Calculated properties

We ran r2SCAN meta-GGA on the (110) facet of monoclinic Ba2Sn3O8 (C2/m) (11.4 Å slab) and found that its surface energy is 0.86 J/m2.